Calculated properties

- Ta4AlW5 [P4/mmm, tetragonal]: PBEsol mean density of states in a window of roughly ±0.2 eV centred on EF 0.725 states/eV per atom
- ZrPdAgTl [F-43m, cubic]: LAK mean density of states in a window of roughly ±0.2 eV centred on EF 0.349 states/eV per atom, Fermi-surface average of vF 5.303 10⁵ m/s
- TiTaNiCu2 [P4/nmm, tetragonal], biaxially strained by -3.6% in the (110) plane: r²SCAN mean density of states in a window of roughly ±0.2 eV centred on EF 0.505 states/eV per atom, E_strain 41.90 meV per atom, average in-plane stress (tensile positive) -14.18 GPa
- Ni3Cd [I4/mmm, tetragonal], lattice parameters set to Ni3Zn values: r²SCAN mean density of states in a window of roughly ±0.2 eV centred on EF 0.727 states/eV per atom, near-EF spin polarization -55.18 %, largest single-site spin moment (m_max) 0.414 μB
- Ni2Ag2In5Bi [P3m1, trigonal], biaxially strained by +3% in the (0001) plane: HSE06 mean density of states in a window of roughly ±0.2 eV centred on EF 0.328 states/eV per atom, E_strain 12.04 meV per atom, average in-plane stress (tensile positive) 2.952 GPa
- YbFe2O4 [R-3m, rhombohedral]: PBEsol (remark: doubtful) mean density of states in a window of roughly ±0.2 eV centred on EF 1.331 states/eV per atom, near-EF spin polarization 14.47 %
- V2OF5 [C2], -3.6% biaxial strain in the (001) plane: BEEF-vdW mean density of states in a window of roughly ±0.2 eV centred on EF 0.614 states/eV per atom, near-EF spin polarization 100 %, largest single-site spin moment (m_max) 1.508 μB
- NbWCN [P3m1, trigonal], P = 12 GPa: LAK mean density of states in a window of roughly ±0.2 eV centred on EF 0.429 states/eV per atom
- Co3BSn [Pm-3m, cubic]: PBEsol mean density of states in a window of roughly ±0.2 eV centred on EF 0.670 states/eV per atom, Voigt–Reuss–Hill shear modulus 98.58 GPa, aggregate Young's modulus Y (VRH) 257.2 GPa, elastic stiffness constant C11 432.0 GPa, elastic stiffness constant C12 112.5 GPa, elastic stiffness constant C44 70.61 GPa
- SnTe2 [Pnnm, orthorhombic]: PBEsol mean density of states in a window of roughly ±0.2 eV centred on EF 0.383 states/eV per atom
- Hf6Bi2P [P-62m, hexagonal]: r²SCAN mean density of states in a window of roughly ±0.2 eV centred on EF 0.610 states/eV per atom
- VCo2Pb [Fm-3m]: PBEsol+SOC mean density of states in a window of roughly ±0.2 eV centred on EF 1.250 states/eV per atom, largest single-site spin moment (m_max) 0.995 μB, max. abs. orbital moment on a single atom 0.045 μB
- HoFe3Au2 [P6/mmm], on the lattice of HoFe3Cu2: PBEsol mean density of states in a window of roughly ±0.2 eV centred on EF 1.909 states/eV per atom, near-EF spin polarization -65.92 %, largest single-site spin moment (m_max) 3.620 μB
- Ti3VRu2Si4 [Amm2, orthorhombic], +1.5% strain applied along the [010] axis: r²SCAN mean density of states in a window of roughly ±0.2 eV centred on EF 0.563 states/eV per atom, near-EF spin polarization -8.66 %, largest single-site spin moment (m_max) 1.354 μB, E_strain 3.148 meV per atom, σ_uniaxial (tensile > 0) 4.597 GPa
- Cu3AsSe4 [I-42m, tetragonal], biaxially strained by +0.5% in the (110) plane: WC mean density of states in a window of roughly ±0.2 eV centred on EF 0.352 states/eV per atom
- Mn6SiGeC2 [I-42m, tetragonal], (001) biaxial strain, ε∥ = +3%, ε⊥ = 0: r2SCAN+rVV10 mean density of states in a window of roughly ±0.2 eV centred on EF 0.442 states/eV per atom, near-EF spin polarization -4.47 %, largest single-site spin moment (m_max) 3.225 μB, E_strain 26.48 meV per atom, average in-plane stress (tensile positive) 11.13 GPa
- Ca2MgHgBi4 [I-4m2]: SOGGA (remark: doubtful: the k-mesh, or the interpolation on it, may be too coarse) mean density of states in a window of roughly ±0.2 eV centred on EF 0.205 states/eV per atom
- ferrite (Fe): LDA mean density of states in a window of roughly ±0.2 eV centred on EF 0.957 states/eV per atom, Fermi-surface average of vF 4.226 10⁵ m/s, near-EF spin polarization 41.36 %, largest single-site spin moment (m_max) 2.097 μB; vs measured: ordered moment = 2.18 μB (for Fe, spin moment, 3d plus 4s, neutron diffraction)
- NbCo2Ir [Fm-3m, cubic]: PBEsol mean density of states in a window of roughly ±0.2 eV centred on EF 1.991 states/eV per atom, Fermi-surface average of vF 1.775 10⁵ m/s, near-EF spin polarization -65.39 %, largest single-site spin moment (m_max) 1.039 μB
- Hf5Sb4 [I4/m, tetragonal]: LDA mean density of states in a window of roughly ±0.2 eV centred on EF 0.936 states/eV per atom
- Hf2MoC2N [Imm2, orthorhombic]: MS-PBEl mean density of states in a window of roughly ±0.2 eV centred on EF 0.356 states/eV per atom
- Zr3O [P6322], +1% biaxial strain in the (0001) plane: r²SCAN mean density of states in a window of roughly ±0.2 eV centred on EF 0.631 states/eV per atom, E_strain 2.828 meV per atom, average in-plane stress (tensile positive) 2.572 GPa
- BaNa4Y4 [I4/mmm]: PBEsol mean density of states in a window of roughly ±0.2 eV centred on EF 1.167 states/eV per atom
- Ca3Ag2AsP3 [Cm, monoclinic]: BEEF-vdW mean density of states in a window of roughly ±0.2 eV centred on EF 0.501 states/eV per atom
- WRh7 [Fm-3m]: LDA mean density of states in a window of roughly ±0.2 eV centred on EF 0.949 states/eV per atom
- InAl4N2As3 [R3m, rhombohedral], lattice parameters set to InGa4N2As3 values: r²SCAN mean density of states in a window of roughly ±0.2 eV centred on EF 0.065 states/eV per atom
- LaPtAlGe [Cmcm, orthorhombic], ε = +2% along [010], all other strain components zero: r²SCAN mean density of states in a window of roughly ±0.2 eV centred on EF 0.586 states/eV per atom, E_strain 3.881 meV per atom, σ_uniaxial (tensile > 0) 2.960 GPa
- Ba2LaCoO6 [Fm-3m, cubic], biaxially strained by -1% in the (001) plane: r²SCAN (remark: doubtful) mean density of states in a window of roughly ±0.2 eV centred on EF 0.526 states/eV per atom
- Ir5NiGe4 [Pm, monoclinic]: PBEsol mean density of states in a window of roughly ±0.2 eV centred on EF 0.749 states/eV per atom
- CsCl-type NiTi, P = 8 GPa: TPSS mean density of states in a window of roughly ±0.2 eV centred on EF 1.330 states/eV per atom, Fermi-surface average of vF 3.564 10⁵ m/s
- HfZrAg8 [C2/m, monoclinic], ε = +3.6% along [100], all other strain components zero: HSE06 mean density of states in a window of roughly ±0.2 eV centred on EF 0.389 states/eV per atom, E_strain 11.55 meV per atom, σ_uniaxial (tensile > 0) 5.211 GPa
- LaFePdSb2 [P4/nmm]: TASK mean density of states in a window of roughly ±0.2 eV centred on EF 0.690 states/eV per atom